According to HSE, ordered Mg₀.₄Cd₀.₂Zn₀.₄S in R3m has a volume of 22 Å³ per atom.